DFT results

crystal	symmetry	functional	result	expt.
BiCmBr6	R-3	r²SCAN+rVV10	density 5.28 g/cm³; energy above competing phases 93 meV/atom; cohesive energy 3.29 eV/atom	-
Np2AgAu3Ge4	P-4m2	DFT (r2SCAN)	volume 20.2 Å³/atom	-
K3As7	P1	DD-RSH-CAM with spin-orbit coupling	calculated band gap 2.46 eV	-
ZrOsBe	P-62m	DFT (r2SCAN)	volume 15.4 Å³/atom	-
Y3Mg3Co4	Amm2	DFT (r2SCAN)	density 4.70 g/cm³; cohesive energy 3.70 eV/atom	-
CaMnGe	P4/nmm	DFT (r2SCAN)	density 4.34 g/cm³; energy above competing phases -93 meV/atom; cohesive energy 3.68 eV/atom	-
hexagonal Nd2O3	-	r²SCAN+rVV10	density 7.29 g/cm³; energy above competing phases -457 meV/atom	density = 7.24 g/cm³
K2PtAs2	Cmcm	r²SCAN+rVV10	net moment 0.00 μB/atom	-